Computed values

According to r2SCAN, TiMnIrSn (F-43m) has an average on-site force constant of Ti of 121 N/m, an average on-site force constant of Mn of 96 N/m, an average on-site force constant of Ir of 121 N/m and an average on-site force constant of Sn of 183 N/m.

At the r²SCAN + spin-orbit coupling level, negative charge carriers (e⁻) in Ba3In2O5Cl2 (I4/mmm) shows a thermopower S with 1e+18 carriers/cm³ at 300 K of -365 uV/K, a thermopower S with 1e+19 carriers/cm³ at 300 K of -180 uV/K and a thermopower S with 1e+20 carriers/cm³ at 300 K of -57 uV/K.

At the r2SCAN level, MgRuSn4 (I4/mcm) shows a vibrational Helmholtz free energy at 50 K of 25 meV/atom, a vibrational Helmholtz free energy at 100 K of 21 meV/atom, a vibrational Helmholtz free energy at 200 K of -2 meV/atom, a vibrational Helmholtz free energy at 298 K of -35 meV/atom, a vibrational Helmholtz free energy at 600 K of -182 meV/atom and a vibrational Helmholtz free energy at 1000 K of -437 meV/atom.

At the r2SCAN level, SrCaAl2Si2N6 (P1) (at T = 300 K) shows a size of cubic forces relative to harmonic forces in per cent for classical thermal motion of 13, a percentage contribution of four-phonon processes to the scattering of heat-carrying phonons of 6 and a wave-like tunneling share of κ_L in percent of 3.

At the r²SCAN + spin-orbit coupling level, negative charge carriers (e⁻) in Sr2HfS4 (Pbam) shows a thermopower S with 1e+18 carriers/cm³ at 900 K of -662 uV/K, a thermopower S with 1e+19 carriers/cm³ at 900 K of -464 uV/K, a thermopower S with 1e+20 carriers/cm³ at 900 K of -271 uV/K and a thermopower S with 1e+21 carriers/cm³ at 900 K of -94 uV/K.

At the r²SCAN+rVV10 and r²SCAN level, GaAlSe3 (Cc) (remark: signs depend on the cell's orientation) shows a piezoelectric strain constant d11 of 2.5 pC/N, a piezoelectric strain constant d12 of -2.5 pC/N, a piezoelectric strain constant d13 of -0.2 pC/N, a piezoelectric strain constant d15 of 1.3 pC/N, a piezoelectric strain constant d24 of -3.6 pC/N and a piezoelectric strain constant d26 of -3.6 pC/N.

According to r2SCAN, Heusler Ni2ZrIn (Fm-3m) has a temperature coefficient of resistance (TCR) at 300 K of 0.35 % per K, a 77 K resistivity of 8.9 micro-ohm cm, a resistivity of a 8 nm nanowire along the most favorable of the three axes at 300 K of 53 micro-ohm cm, a current-weighted MFP at 300 K of 2.8 nm, a τ_Drude (300 K) of 6.2 fs and a κ_el at 300 K from the Wiedemann–Franz relation of 16 W/(m K).

At the r²SCAN+rVV10 level, FrAs4O6Cl (P6/mmm) (at 300 K) shows a size of cubic forces relative to harmonic forces in per cent for classical thermal motion of 15, a percentage contribution of four-phonon processes to the scattering of heat-carrying phonons of 18 and a wave-like tunneling share of κ_L in percent of 9.